Calculated properties

compound  symmetry  case  functional  remark  result
monoclinic CuGa5Te8  C2, no. 5  neutral missing Ga atom (v_Ga) (site 1 of 4), 42-atom cell, chemical potentials of the pure elements  r2SCAN  doubtful  E_f 2.33 eV
orthorhombic Br2ClIPdRb2  Amm2, no. 38  -  PBEsol  -  calculated Eg 1.07 eV
trigonal CHfTeZr(11-20) surface  P-3m1, no. 164  slab thickness = 8.7 Å  MS1  doubtful: it includes the strain energy of another functional's geometry  surface energy γ 1.63 J m⁻²
rhombohedral Ag3S3SeV  R3m, no. 160  Mg substitutional on Ag (Mg_Ag), 1-in-12 replacement  SevenNet-0 (machine-learned potential)  -  substitutional energy -2.22 eV
tetragonal Co2Ge2PdPt  P4mm, no. 99  neutral Co-on-Pd antisite (Co_Pd), 24-atom cell, chemical potentials of the pure elements  r2SCAN  -  E_f 0.67 eV
K2RuF2Cl4  C2/m  -  PBEsol  doubtful  calculated largest eigenvalue gap in the neighborhood of the Fermi level 1.013 eV
tetragonal GaMgPd  I4mm, no. 107  -  rev-vdW-DF2  -  DOS within ~0.2 eV of EF 0.283 states/eV per atom; average Fermi velocity 8.630 10⁵ m/s
CaCu8As4  I4/m  (101) surface, 3.6 Å film  optPBE-vdW  -  vacuum work function 4.71 eV
Ta3Nb4Co6  R-3m  (10-11) surface, 8.4 Å film  r2SCAN  doubtful: the cells may be in different spin or electronic states, so their differences needn't come from the stated change  surface energy γ 3.06 J m⁻²
tetragonal Co5Pd2Pt3  P4/mmm, no. 123  Fe substitutional on Co (Fe_Co) (next to 4 Co and 8 Pt), with 20% iron  r2SCAN  -  DOS within ~0.4 eV of EF 0.789 states/eV per atom; spin polarization P close to the Fermi level -64.28 %; net magnetic moment of the simulation cell (spin only) 13 μB; largest local spin magnetic moment μ_spin 3.167 μB
RuNi8  I4/mmm  -  HSEsol  -  DOS within ~0.2 eV of EF 0.313 states/eV per atom; spin polarization P close to the Fermi level -28.76 %; largest local spin magnetic moment μ_spin 1.927 μB
tetragonal Al5TiW2  P4/mmm, no. 123  neutral Al-on-W antisite (Al_W) (next to 12 Al), 32-atom cell, chemical potentials of the pure elements  N12  doubtful: it includes the strain energy of another functional's geometry  E_f 0.27 eV